First-principles data

In$_{2}$MoTeO$_{8}$ (Cmmm) by r2SCAN meta-GGA → ratio of bulk modulus to shear modulus 1.69, longitudinal acoustic velocity 6.19 km s⁻¹, transverse sound velocity 3.56 km s⁻¹, Debye sound velocity v$_{D}$ 3.95 km s⁻¹, Debye temperature T$_{D}$ 509 K, glass limit of κ$_{lat}$ 1.4 W m-1 K-1
Ag$_{2}$PdSnF$_{8}$ (P$\bar{1}$) by r2SCAN meta-GGA → ratio of bulk modulus to shear modulus 4.00, longitudinal acoustic velocity 2.84 km s⁻¹, transverse sound velocity 1.23 km s⁻¹, Debye sound velocity v$_{D}$ 1.39 km s⁻¹, Debye temperature T$_{D}$ 167 K, glass limit of κ$_{lat}$ 0.48 W m-1 K-1
Ta5Nb4Rh (P4/mmm) by r2SCAN meta-GGA (remark: metallic, and in good metals electrons carry most of the heat) → ratio of bulk modulus to shear modulus 3.92, longitudinal acoustic velocity 4.55 km s⁻¹, transverse sound velocity 1.98 km s⁻¹, Debye sound velocity v$_{D}$ 2.24 km s⁻¹, Debye temperature T$_{D}$ 257 K, glass limit of κ$_{lat}$ 0.70 W m-1 K-1
Zr2Ta4Al3C3 (C2/c) by r2SCAN meta-GGA (remark: metallic, and in good metals electrons carry most of the heat) → ratio of bulk modulus to shear modulus 1.51, longitudinal acoustic velocity 6.00 km s⁻¹, transverse sound velocity 3.56 km s⁻¹, Debye sound velocity v$_{D}$ 3.95 km s⁻¹, Debye temperature T$_{D}$ 475 K, glass limit of κ$_{lat}$ 1.2 W m-1 K-1
C$_{12}$H$_{23}$NO$_{6}$ (P1) by r2SCAN+rVV10 → ratio of bulk modulus to shear modulus 2.21, longitudinal acoustic velocity 3.90 km s⁻¹, transverse sound velocity 2.07 km s⁻¹, Debye sound velocity v$_{D}$ 2.32 km s⁻¹, Debye temperature T$_{D}$ 340 K, glass limit of κ$_{lat}$ 1.1 W m-1 K-1
V$_{5}$Ru$_{6}$Si (P2/m) by r2SCAN meta-GGA (remark: metallic, and in good metals electrons carry most of the heat) → ratio of bulk modulus to shear modulus 2.45, longitudinal acoustic velocity 6.65 km s⁻¹, transverse sound velocity 3.42 km s⁻¹, Debye sound velocity v$_{D}$ 3.83 km s⁻¹, Debye temperature T$_{D}$ 482 K, glass limit of κ$_{lat}$ 1.3 W m-1 K-1
Fe$_{3}$Co$_{4}$Si (I4/mmm) by r2SCAN meta-GGA (remark: metallic, and in good metals electrons carry most of the heat) → ratio of bulk modulus to shear modulus 1.72, longitudinal acoustic velocity 6.82 km s⁻¹, transverse sound velocity 3.90 km s⁻¹, Debye sound velocity v$_{D}$ 4.34 km s⁻¹, Debye temperature T$_{D}$ 577 K, glass limit of κ$_{lat}$ 1.6 W m-1 K-1
C$_{16}$H$_{18}$N$_{4}$Na$_{2}$O$_{12}$V$_{2}$ (P$\bar{1}$) by r2SCAN+rVV10 → ratio of bulk modulus to shear modulus 2.29, longitudinal acoustic velocity 3.85 km s⁻¹, transverse sound velocity 2.02 km s⁻¹, Debye sound velocity v$_{D}$ 2.26 km s⁻¹, Debye temperature T$_{D}$ 313 K, glass limit of κ$_{lat}$ 0.95 W m-1 K-1
Sc$_{3}$RuAl$_{3}$Sn$_{2}$ (P$\bar{6}$2m) by r2SCAN meta-GGA (remark: metallic, and in good metals electrons carry most of the heat) → ratio of bulk modulus to shear modulus 1.53, longitudinal acoustic velocity 5.66 km s⁻¹, transverse sound velocity 3.34 km s⁻¹, Debye sound velocity v$_{D}$ 3.70 km s⁻¹, Debye temperature T$_{D}$ 409 K, glass limit of κ$_{lat}$ 0.95 W m-1 K-1
Zr2FeIr9 (P4/mmm) by r2SCAN meta-GGA (remark: metallic, and in good metals electrons carry most of the heat) → ratio of bulk modulus to shear modulus 1.87, longitudinal acoustic velocity 5.26 km s⁻¹, transverse sound velocity 2.94 km s⁻¹, Debye sound velocity v$_{D}$ 3.27 km s⁻¹, Debye temperature T$_{D}$ 396 K, glass limit of κ$_{lat}$ 1.0 W m-1 K-1
Zr6FeRu5 (Immm) by r2SCAN meta-GGA (remark: metallic, and in good metals electrons carry most of the heat) → ratio of bulk modulus to shear modulus 2.28, longitudinal acoustic velocity 5.68 km s⁻¹, transverse sound velocity 2.99 km s⁻¹, Debye sound velocity v$_{D}$ 3.34 km s⁻¹, Debye temperature T$_{D}$ 386 K, glass limit of κ$_{lat}$ 0.98 W m-1 K-1
CdPd$_{3}$O$_{4}$ (Pm$\bar{3}$n) by r2SCAN meta-GGA → ratio of bulk modulus to shear modulus 4.11, longitudinal acoustic velocity 5.45 km s⁻¹, transverse sound velocity 2.33 km s⁻¹, Debye sound velocity v$_{D}$ 2.64 km s⁻¹, Debye temperature T$_{D}$ 344 K, glass limit of κ$_{lat}$ 1.1 W m-1 K-1